crystal & space group & theory & result \\
\hline
Fe(BF$_4$)$_2$ & C2/m & GW (G0W0 from r2SCAN) & calculated E$_g$^dir 6.89 eV; calculated energy gap including spin-orbit interaction 6.89 eV; QP weight at the VBM 0.79; QP weight at the CBM 0.78 \\
Ca$_3$AuAl$_3$Si$_2$ & P-62m & r2SCAN meta-GGA & Au 5d electron count per atom (filled states) 9.6; gold 5d band centre (filled states only, Fermi level at zero) -5.85 eV; Al 3p electron count per atom (filled states) 2.5; aluminum 3p band centre (filled states only, Fermi level at zero) -3.64 eV; Si 3p electron count per atom (filled states) 3.7; silicon 3p band centre (filled states only, Fermi level at zero) -2.66 eV \\
monoclinic La$_2$CoMnO$_6$ & - & r2SCAN+U & bulk modulus B$_0$ 165 GPa \\
Sr3GeN & Pm-3m & r2SCAN+rVV10 & average net Bader charge per Sr atom 1.34 e; average net Bader charge per Ge atom -2.05 e; average net Bader charge per N atom -1.97 e \\
Ag$_6$Au$_2$Ga & C2/m & r2SCAN meta-GGA & calculated bandgap energy 0.00 eV \\
Ca3YAs3 & P213 & r2SCAN meta-GGA & dE_g/dP -27.7 meV/GPa; calculated band-gap deformation potential dE_g/d ln V 1.51 eV; calculated change in the smallest direct energy gap per unit volumetric strain 2.04 eV; bulk modulus 54.6 GPa \\
C$_6$H$_4$F$_2$O & P2$_1$2$_1$2$_1$ & r2SCAN+rVV10 & average electron effective mass 4.80 m_e \\
AlCrW2O8 & P2/c & r2SCAN+U & stiffness coefficient c$_{11}$ 390 GPa; stiffness coefficient c$_{12}$ 148 GPa; stiffness coefficient c$_{13}$ 168 GPa; stiffness coefficient c$_{22}$ 380 GPa; stiffness coefficient c$_{23}$ 184 GPa; stiffness coefficient c$_{33}$ 318 GPa \\
VCoGe & Pnma & r2SCAN meta-GGA & V 3d electron count per atom (filled states) 3.9; vanadium 3d band centre (filled states only, Fermi level at zero) -1.75 eV; Co 3d electron count per atom (filled states) 8.0; cobalt 3d band centre (filled states only, Fermi level at zero) -1.96 eV; Ge 4s electron count per atom (filled states) 1.4; germanium 4s band centre (filled states only, Fermi level at zero) -9.66 eV \\
TlIn2NpBr6 & R3 & r2SCAN+rVV10 shifted to the HSE06 gap & optical absorption edge at 1 μm⁻¹ (direct transitions only) 3.41 eV; calculated absorption onset energy minus bandgap 0.25 eV; optical absorption edge at 10 μm⁻¹ (direct transitions only) 4.44 eV; direct-transition absorption coefficient α(589 nm) 0.00 per μm; ideal solar conversion efficiency of a 0.5 micron thick PV cell without phonon-assisted absorption 1.2 % \\
WMo2MnB4 & Amm2 & r2SCAN meta-GGA & unscreened Drude plasma energy 4.70 eV; lowest of the three principal unscreened plasma energies 4.48 eV; localised surface plasmon Q factor (−ε$_1$/ε$_2$) for 633 nm light 0.00; total solar absorptance of an opaque surface 39 %; luminous transmittance of a 10 nm thick film 18 %; bandwidth of hyperbolic dispersion 0.00 eV \\
RhGeSe & P2$_1$ & r2SCAN meta-GGA & formation energy from the elements -0.52 eV/atom \\
Pd$_5$GaAs & P4/mmm & HSE06 hybrid DFT & calculated bandgap energy 0.00 eV \\
Ti2Nb3Zn2 & C2/m & r2SCAN meta-GGA & local magnetic moment on Ti 0.70 μB \\
Hf$_3$Ru$_2$Pd & P4/mmm & r2SCAN meta-GGA & nearest-neighbour bond length d(Hf–Ru) 2.79 Å; nearest-neighbour bond length d(Hf–Pd) 2.88 Å \\
Si$_2$H$_6$S & Pbcn & r2SCAN+rVV10 & valence-band separation E$_{v1}$ − E$_{v2}$ 0.00 eV \\